First-principles data

Within r²SCAN+rVV10, tetragonal CsPb2Br5 [I4/mcm] (gap: HSE06, wavelength: 589, thickness: 500) is found to have a computed Kane energy parameter of the lowest vertical band-to-band transition of 0.11 eV.